DFT results

Ga3Al2P4Sb in Cm, (010) facet, slab thickness = 7.9 Å / MS1 (remark: doubtful: it includes the strain energy of another functional's geometry) / γ_surf: 0.78 J/m²
HfTaB4 in P6/mmm, (11-20) facet, slab thickness = 7.8 Å / HSE06 hybrid DFT (remark: doubtful: it includes the strain energy of another functional's geometry) / γ_surf: 3.00 J/m²
TiCuGeSi in P4/nmm, (100) surface, 5.4 Å film / r2SCAN+rVV10 / γ_surf: 2.18 J/m²
beta-BaZrF6, (110) facet, slab thickness = 9.5 Å / GGA-PBEsol / γ_surf: 0.32 J/m²
IrAlO4 in Cmmm, (100) facet, slab thickness = 6.2 Å / DFT-LDA (remark: doubtful: it includes the strain energy of another functional's geometry) / γ_surf: 2.36 J/m²
Ti3TaIn2C2 in P3m1, (11-20) surface, 6.2 Å film / r2SCAN meta-GGA / γ_surf: 2.34 J/m²
TaNb2C3 in P4/nmm, (100) facet, slab thickness = 6.3 Å / r2SCAN+SOC / γ_surf: 3.30 J/m²
SrRhSn in P4/nmm, (100) facet, slab thickness = 9.0 Å / MS-PBEl (remark: doubtful: it includes the strain energy of another functional's geometry) / γ_surf: 0.67 J/m²
BaIrGe in P4/nmm, (100) facet, slab thickness = 10.5 Å / GGA-PBEsol / γ_surf: 0.83 J/m²
PbBrI in Pnma, (110) surface, 10.0 Å film / PBEsol+D3(BJ) (remark: doubtful: it includes the strain energy of another functional's geometry) / γ_surf: 0.47 J/m²
NaLiBe2P2 in P-3m1, (11-20) facet, slab thickness = 3.6 Å / MS1 / γ_surf: 0.70 J/m²
CaLaPd4Ge2 in P-6m2, (11-20) facet, slab thickness = 4.3 Å / r2SCAN meta-GGA / γ_surf: 0.96 J/m²
Au5Ag4Al in P4/mmm, (110) facet, slab thickness = 4.2 Å / DFT-LDA (remark: doubtful: it includes the strain energy of another functional's geometry) / γ_surf: 1.57 J/m²
MnFe2CoPt2 in P4mm, (110) surface, 3.7 Å film / GGA-PBEsol / γ_surf: 2.48 J/m²
NaAuI3 in C2/m, (100) surface, 11.0 Å film / TPSS (remark: doubtful: it includes the strain energy of another functional's geometry) / γ_surf: 0.01 J/m²
TiRh5Ga4 in P4/mmm, (110) facet, slab thickness = 8.3 Å / HISS (remark: doubtful: it includes the strain energy of another functional's geometry) / γ_surf: 1.79 J/m²
ZrAuIn in P63mc, (11-20) surface, 6.9 Å film / PET-OMAD-S (machine-learned potential) / γ_surf: 1.48 J/m²
Ta3MoSi2 in Fmm2, (110) surface, 4.3 Å film / HSE06 hybrid DFT (remark: doubtful: it includes the strain energy of another functional's geometry) / γ_surf: 2.42 J/m²
ScZrZn2 in P4/mmm, (110) surface, 11.5 Å film / r2SCAN meta-GGA / γ_surf: 1.55 J/m²
HNiOCl in R3m, (010) facet, slab thickness = 9.7 Å / HSE06 hybrid DFT (remark: doubtful: it includes the strain energy of another functional's geometry) / γ_surf: 0.30 J/m²
Na2Li2HfO4 in C2/m, (001) facet, slab thickness = 6.1 Å / vdW-DF2 (remark: doubtful: it includes the strain energy of another functional's geometry) / γ_surf: 0.57 J/m²
MgZn4Se5 in I-4, (100) surface, 18.0 Å film / GGA-PBEsol / γ_surf: 0.77 J/m²
BaTiS4 in C2/c, (001) facet, slab thickness = 13.9 Å / r2SCAN meta-GGA / γ_surf: 0.29 J/m²
Sr2AuSb in Fm-3m, (110) surface, 11.0 Å film / HSE06 hybrid DFT / γ_surf: 0.53 J/m²
Pd3CuZn in Cmcm, (001) facet, slab thickness = 8.1 Å / MACE-MPA-0 (machine-learned potential) / γ_surf: 1.36 J/m²
VRh3 in P6_3/mmc, (0001) facet, slab thickness = 6.4 Å / r2SCAN meta-GGA / γ_surf: 2.50 J/m²
Al4NP3 in R3m, (11-20) surface, 7.4 Å film / MACE-MPA-0+D3(BJ) (machine-learned potential) / γ_surf: 0.83 J/m²
MgBe2N2 in P-3m1, (10-11) facet, slab thickness = 9.1 Å / GGA-PBEsol / γ_surf: 1.24 J/m²
SrZnGa2 in Cmcm, (010) facet, slab thickness = 10.6 Å / PET-OMAD-S (machine-learned potential) / γ_surf: 0.58 J/m²
BaSr8Ca4 in I4/m, (100) surface, 14.8 Å film / HSE06 hybrid DFT (remark: doubtful: it includes the strain energy of another functional's geometry) / γ_surf: 0.42 J/m²
BeZn3Te4 in I-42m, (100) facet, slab thickness = 14.9 Å / GGA-PBEsol / γ_surf: 0.90 J/m²
W2CoNi in C2/m, (010) facet, slab thickness = 4.2 Å / MACE-MPA-0 (machine-learned potential) / γ_surf: 2.53 J/m²